First-principles data

We ran HSE06 on Lu on Hf's site next to Sn on Hf's site in monoclinic HfO2 (space group P21/c) (in its lowest form at each charge) (remark: the supercell may bias an open shell's anisotropy; not checked against measurements) and found that its lowest principal value of the elastic dipole (positive if it expands the crystal) (charge 0) is 5.0 eV, its middle principal value of the elastic dipole (positive if it expands the crystal) (charge 0) is 11.1 eV and its highest principal value of the elastic dipole (positive if it expands the crystal) (charge 0) is 13.6 eV.
When Al on Ge's site next to Y on Ge's site in α-quartz GeO2 (space group P3121) (in its lowest form at each charge) is calculated with HSEsol (remark: the pair may not be bound; not checked against measurements), the lowest principal value of the elastic dipole (positive if it expands the crystal) (charge -2, Fermi level at the valence band top) is 1.4 eV, the middle principal value of the elastic dipole (positive if it expands the crystal) (charge -2, Fermi level at the valence band top) is 2.9 eV and the highest principal value of the elastic dipole (positive if it expands the crystal) (charge -2, Fermi level at the valence band top) is 6.7 eV.
We ran HSE06 on interstitial Li in rhombohedral LaAlO3 (space group R-3c) (in the lowest form on its migration path) (remark: rough, as the host's stress is far from linear; depends on the cell's size; not checked against measurements) and found that its lowest principal value of the elastic dipole (positive if it expands the crystal) (charge +1, Fermi level at the valence band top) is 1.9 eV, its middle principal value of the elastic dipole (positive if it expands the crystal) (charge +1, Fermi level at the valence band top) is 6.2 eV and its highest principal value of the elastic dipole (positive if it expands the crystal) (charge +1, Fermi level at the valence band top) is 19.0 eV.
We ran HSE06 on a Ga-on-Al substitution paired with a S-on-N substitution (GaAl–SN) in aluminum nitride (ground-state configuration in each charge state) (remark: not checked against measurements) and found that its lowest principal value of the elastic dipole (positive if it expands the crystal) (charge 0) is 20.2 eV, its middle principal value of the elastic dipole (positive if it expands the crystal) (charge 0) is 21.0 eV and its highest principal value of the elastic dipole (positive if it expands the crystal) (charge 0) is 24.0 eV.
When a Mg-on-Ga substitution paired with a Sn-on-Ga substitution (MgGa–SnGa) in gallium arsenide (ground-state configuration in each charge state) is calculated with r2SCAN, the lowest principal value of the elastic dipole (positive if it expands the crystal) (charge 0) is 8.0 eV, the middle principal value of the elastic dipole (positive if it expands the crystal) (charge 0) is 8.5 eV and the highest principal value of the elastic dipole (positive if it expands the crystal) (charge 0) is 8.6 eV.
When N on O's site next to Zn on Al's site in α-Al2O3 (space group R-3c) (in its lowest form at each charge) is calculated with HSE06 (remark: the supercell may bias an open shell's anisotropy; not checked against measurements), the lowest principal value of the elastic dipole (positive if it expands the crystal) (charge 0) is 9.0 eV, the middle principal value of the elastic dipole (positive if it expands the crystal) (charge 0) is 10.5 eV and the highest principal value of the elastic dipole (positive if it expands the crystal) (charge 0) is 18.0 eV.
When Cr on Al's site in zinc-blende AlAs (space group F-43m) (in its lowest form at each charge) is calculated with HSE06 (remark: not checked against measurements), the lowest principal value of the elastic dipole (positive if it expands the crystal) (charge 0) is -1.6 eV, the middle principal value of the elastic dipole (positive if it expands the crystal) (charge 0) is -1.2 eV and the highest principal value of the elastic dipole (positive if it expands the crystal) (charge 0) is 4.8 eV.
We ran r2SCAN on interstitial C (C$_{i}$) in cubic scandium oxide (at the lowest point of the migration energy curve) (remark: a rival form or path lies close; not checked against measurements) and found that its lowest principal value of the elastic dipole (positive if it expands the crystal) (charge -2, Fermi level at the valence band top) is 8.3 eV, its middle principal value of the elastic dipole (positive if it expands the crystal) (charge -2, Fermi level at the valence band top) is 9.3 eV and its highest principal value of the elastic dipole (positive if it expands the crystal) (charge -2, Fermi level at the valence band top) is 22.0 eV.
When a Mg-on-Hf substitution paired with a Ti-on-Hf substitution (MgHf–TiHf) in ordered Hf$_{0.5}$Zr$_{0.5}$O$_{2}$ (space group Pc) (ordered alloy, ground-state structure in each charge state) is calculated with HSE06 (remark: the pair may not be bound; the supercell may bias an open shell's anisotropy; not checked against measurements), the lowest principal value of the elastic dipole (positive if it expands the crystal) (charge -3, Fermi level at the valence band top) is -1.8 eV, the middle principal value of the elastic dipole (positive if it expands the crystal) (charge -3, Fermi level at the valence band top) is 7.1 eV and the highest principal value of the elastic dipole (positive if it expands the crystal) (charge -3, Fermi level at the valence band top) is 7.9 eV.
We ran DD-r²SCAN on a substitutional Be atom paired with a substitutional O atom (BeC–OC) in cubic diamond (carbon) (ground-state configuration in each charge state) and found that its lowest principal value of the elastic dipole (positive if it expands the crystal) (charge 0) is 7.4 eV, its middle principal value of the elastic dipole (positive if it expands the crystal) (charge 0) is 14.3 eV and its highest principal value of the elastic dipole (positive if it expands the crystal) (charge 0) is 14.3 eV.
We ran HSE06 on a Sc-on-Zr substitution paired with an O monovacancy (ScZr–VO) in monoclinic zirconia (ground-state configuration in each charge state) (remark: not checked against measurements) and found that its lowest principal value of the elastic dipole (positive if it expands the crystal) (charge +1, Fermi level at the valence band top) is -5.7 eV, its middle principal value of the elastic dipole (positive if it expands the crystal) (charge +1, Fermi level at the valence band top) is -0.6 eV and its highest principal value of the elastic dipole (positive if it expands the crystal) (charge +1, Fermi level at the valence band top) is 1.5 eV.
We ran r2SCAN on a vacancy of Zn in ZnTe (space group F-43m) (in its lowest form at each charge) (remark: the spin is unsure; not checked against measurements) and found that its lowest principal value of the elastic dipole (positive if it expands the crystal) (charge 0) is -5.0 eV, its middle principal value of the elastic dipole (positive if it expands the crystal) (charge 0) is 1.2 eV and its highest principal value of the elastic dipole (positive if it expands the crystal) (charge 0) is 2.8 eV.
We ran DD-r²SCAN on Sb on Si's site next to Te on Si's site in diamond cubic Si (space group Fd-3m) (in its lowest form at each charge) and found that its lowest principal value of the elastic dipole (positive if it expands the crystal) (charge +1, Fermi level at the valence band top) is 12.8 eV, its middle principal value of the elastic dipole (positive if it expands the crystal) (charge +1, Fermi level at the valence band top) is 12.8 eV and its highest principal value of the elastic dipole (positive if it expands the crystal) (charge +1, Fermi level at the valence band top) is 19.1 eV.
When a Cl-on-O substitution paired with a Fe-on-Ga substitution (ClO–FeGa) in beta-gallium oxide (ground-state configuration in each charge state) is calculated with DD-r²SCAN (remark: the supercell may bias an open shell's anisotropy; not checked against measurements), the lowest principal value of the elastic dipole (positive if it expands the crystal) (charge 0) is 14.5 eV, the middle principal value of the elastic dipole (positive if it expands the crystal) (charge 0) is 17.3 eV and the highest principal value of the elastic dipole (positive if it expands the crystal) (charge 0) is 20.2 eV.
We ran r2SCAN on a P-on-Si substitution paired with a Ti-on-Hf substitution (PSi–TiHf) in hafnium silicate (space group I4$_{1}$/amd) (ground-state configuration in each charge state) (remark: the supercell may bias an open shell's anisotropy; not checked against measurements) and found that its lowest principal value of the elastic dipole (positive if it expands the crystal) (charge 0) is -8.1 eV, its middle principal value of the elastic dipole (positive if it expands the crystal) (charge 0) is -3.7 eV and its highest principal value of the elastic dipole (positive if it expands the crystal) (charge 0) is -3.4 eV.
We ran DD-r²SCAN on Ni on Ga's site in zinc-blende GaP (space group F-43m) (in its lowest form at each charge) (remark: not checked against measurements) and found that its lowest principal value of the elastic dipole (positive if it expands the crystal) (charge -1, Fermi level at the valence band top) is -4.1 eV, its middle principal value of the elastic dipole (positive if it expands the crystal) (charge -1, Fermi level at the valence band top) is -4.1 eV and its highest principal value of the elastic dipole (positive if it expands the crystal) (charge -1, Fermi level at the valence band top) is 0.4 eV.
We ran r2SCAN on a Cl-on-Te substitution paired with a Cd monovacancy (ClTe–VCd) in cadmium telluride (ground-state configuration in each charge state) (remark: not checked against measurements) and found that its lowest principal value of the elastic dipole (positive if it expands the crystal) (charge +1, Fermi level at the valence band top) is -5.7 eV, its middle principal value of the elastic dipole (positive if it expands the crystal) (charge +1, Fermi level at the valence band top) is -0.9 eV and its highest principal value of the elastic dipole (positive if it expands the crystal) (charge +1, Fermi level at the valence band top) is 0.4 eV.
When a substitutional N atom paired with a substitutional Sb atom (NGe–SbGe) in germanium (ground-state configuration in each charge state) is calculated with HSE06, the lowest principal value of the elastic dipole (positive if it expands the crystal) (charge 0) is -11.8 eV, the middle principal value of the elastic dipole (positive if it expands the crystal) (charge 0) is -11.8 eV and the highest principal value of the elastic dipole (positive if it expands the crystal) (charge 0) is 7.7 eV.
When a Ni-on-Ga substitution (NiGa) in CuAu-I ordered In$_{0.5}$Ga$_{0.5}$As (ordered alloy, ground-state structure in each charge state) is calculated with DD-r²SCAN (remark: not checked against measurements), the lowest principal value of the elastic dipole (positive if it expands the crystal) (charge -1, Fermi level at the valence band top) is -4.7 eV, the middle principal value of the elastic dipole (positive if it expands the crystal) (charge -1, Fermi level at the valence band top) is -2.2 eV and the highest principal value of the elastic dipole (positive if it expands the crystal) (charge -1, Fermi level at the valence band top) is -0.3 eV.
We ran DD-r²SCAN on an Al-on-Si substitution paired with a B-on-Si substitution (AlSi–BSi) in β-silicon nitride (ground-state configuration in each charge state) (remark: not checked against measurements) and found that its lowest principal value of the elastic dipole (positive if it expands the crystal) (charge 0) is -18.4 eV, its middle principal value of the elastic dipole (positive if it expands the crystal) (charge 0) is 0.8 eV and its highest principal value of the elastic dipole (positive if it expands the crystal) (charge 0) is 14.0 eV.
We ran HSE06 on interstitial Cl (Cl$_{i}$) in sinoite (disilicon dinitride oxide) (at the lowest point of the migration energy curve) (remark: not checked against measurements) and found that its lowest principal value of the elastic dipole (positive if it expands the crystal) (charge +1, Fermi level at the valence band top) is 3.2 eV, its middle principal value of the elastic dipole (positive if it expands the crystal) (charge +1, Fermi level at the valence band top) is 5.5 eV and its highest principal value of the elastic dipole (positive if it expands the crystal) (charge +1, Fermi level at the valence band top) is 6.7 eV.
We ran DD-r²SCAN on a Ti-on-Si substitution paired with interstitial H (Ti$_{Si}$–H$_{i}$) in 4H-silicon carbide (ground-state configuration in each charge state) (remark: not checked against measurements) and found that its lowest principal value of the elastic dipole (positive if it expands the crystal) (charge -1, Fermi level at the valence band top) is 11.0 eV, its middle principal value of the elastic dipole (positive if it expands the crystal) (charge -1, Fermi level at the valence band top) is 11.0 eV and its highest principal value of the elastic dipole (positive if it expands the crystal) (charge -1, Fermi level at the valence band top) is 12.8 eV.
When C on B's site next to C on N's site in BN (space group F-43m) (in its lowest form at each charge) is calculated with r2SCAN (remark: not checked against measurements), the lowest principal value of the elastic dipole (positive if it expands the crystal) (charge 0) is 0.5 eV, the middle principal value of the elastic dipole (positive if it expands the crystal) (charge 0) is 0.8 eV and the highest principal value of the elastic dipole (positive if it expands the crystal) (charge 0) is 0.8 eV.
We ran DD-r²SCAN on Sc on Ga's site next to interstitial H in wurtzite GaN (space group P63mc) (in its lowest form at each charge) (remark: not checked against measurements) and found that its lowest principal value of the elastic dipole (positive if it expands the crystal) (charge -1, Fermi level at the valence band top) is 10.2 eV, its middle principal value of the elastic dipole (positive if it expands the crystal) (charge -1, Fermi level at the valence band top) is 11.1 eV and its highest principal value of the elastic dipole (positive if it expands the crystal) (charge -1, Fermi level at the valence band top) is 14.2 eV.
We ran PBEsol on an In-on-Zr substitution paired with a Zr monovacancy (InZr–VZr) in B1 zirconium nitride (at the lowest point of the migration energy curve) (remark: a rival form or path lies close; not checked against measurements) and found that its lowest principal value of the elastic dipole (positive if it expands the crystal) is -3.3 eV, its middle principal value of the elastic dipole (positive if it expands the crystal) is -1.5 eV and its highest principal value of the elastic dipole (positive if it expands the crystal) is -1.5 eV.
We ran DD-r²SCAN on an Ir-on-Zn substitution (IrZn) in zinc oxide (ground-state configuration in each charge state) (remark: not checked against measurements) and found that its lowest principal value of the elastic dipole (positive if it expands the crystal) (charge +1, Fermi level at the valence band top) is 3.9 eV, its middle principal value of the elastic dipole (positive if it expands the crystal) (charge +1, Fermi level at the valence band top) is 9.0 eV and its highest principal value of the elastic dipole (positive if it expands the crystal) (charge +1, Fermi level at the valence band top) is 13.4 eV.
When a B-on-Be substitution paired with a Li-on-Be substitution (BBe–LiBe) in alpha-beryllium oxide (ground-state configuration in each charge state) is calculated with HSE06 (remark: not checked against measurements), the lowest principal value of the elastic dipole (positive if it expands the crystal) (charge +1, Fermi level at the valence band top) is 0.2 eV, the middle principal value of the elastic dipole (positive if it expands the crystal) (charge +1, Fermi level at the valence band top) is 4.2 eV and the highest principal value of the elastic dipole (positive if it expands the crystal) (charge +1, Fermi level at the valence band top) is 7.8 eV.
When a Zr-on-Si substitution paired with interstitial Cu (Zr$_{Si}$–Cu$_{i}$) in alpha-quartz silica (space group P3$_{2}$21) (ground-state configuration in each charge state) is calculated with HSE06 (remark: the supercell may bias an open shell's anisotropy; not checked against measurements), the lowest principal value of the elastic dipole (positive if it expands the crystal) (charge +2, Fermi level at the valence band top) is -4.0 eV, the middle principal value of the elastic dipole (positive if it expands the crystal) (charge +2, Fermi level at the valence band top) is 0.7 eV and the highest principal value of the elastic dipole (positive if it expands the crystal) (charge +2, Fermi level at the valence band top) is 11.2 eV.
When P on N's site next to a vacancy of N in θ-TaN (space group P-6m2) (in the lowest form on its migration path) is calculated with RPBE (remark: a rival form or path lies close; a doubtful electronic state; not checked against measurements), the lowest principal value of the elastic dipole (positive if it expands the crystal) is 21.6 eV, the middle principal value of the elastic dipole (positive if it expands the crystal) is 21.6 eV and the highest principal value of the elastic dipole (positive if it expands the crystal) is 22.3 eV.
We ran r2SCAN on a Ta-vacancy complex (TaW–VW) in tungsten (at the lowest point of the migration energy curve) (remark: the same calculation in PBEsol missed its lab check) and found that its lowest principal value of the elastic dipole (positive if it expands the crystal) is -7.6 eV, its middle principal value of the elastic dipole (positive if it expands the crystal) is -7.6 eV and its highest principal value of the elastic dipole (positive if it expands the crystal) is -7.4 eV.
We ran r2SCAN on In on Zn's site next to a vacancy of Se in zinc-blende ZnSe (space group F-43m) (in its lowest form at each charge) (remark: not checked against measurements) and found that its lowest principal value of the elastic dipole (positive if it expands the crystal) (charge +1, Fermi level at the valence band top) is 0.6 eV, its middle principal value of the elastic dipole (positive if it expands the crystal) (charge +1, Fermi level at the valence band top) is 3.3 eV and its highest principal value of the elastic dipole (positive if it expands the crystal) (charge +1, Fermi level at the valence band top) is 3.3 eV.
When an Al-on-Y substitution paired with a Zr-on-Y substitution (AlY–ZrY) in cubic yttrium oxide (space group Ia$\bar{3}$) (ground-state configuration in each charge state) is calculated with DD-r²SCAN (remark: the supercell may bias an open shell's anisotropy; not checked against measurements), the lowest principal value of the elastic dipole (positive if it expands the crystal) (charge +2, Fermi level at the valence band top) is -19.6 eV, the middle principal value of the elastic dipole (positive if it expands the crystal) (charge +2, Fermi level at the valence band top) is -18.0 eV and the highest principal value of the elastic dipole (positive if it expands the crystal) (charge +2, Fermi level at the valence band top) is -15.7 eV.